Crystal  Symmetry  System  Functional  Result
Nb2FePtSn2  I-42d  +3% biaxial strain in the (100) plane  PET-OMat-S (machine-learned potential)  energy difference ΔE with respect to the unstrained lattice 27.84 meV atom⁻¹; direction-averaged in-plane stress σ<sub>ip</sub> (positive for tension) 7.583 GPa
Y<sub>5</sub>SbP<sub>4</sub>  No. 71  -  r2SCAN+SOC  formation energy -1.75 eV/atom
TiTa<sub>2</sub>V<sub>3</sub>C<sub>3</sub> (titanium tantalum vanadium carbide)  No. 156  -  HSE  average DOS within approximately ±0.2 eV of the Fermi level 0.396 states/eV per atom
CuAl7  Fmmm  -  r²SCAN  λ<sub>ep</sub> 0.416; 300 K electron mean free path 16.05 nm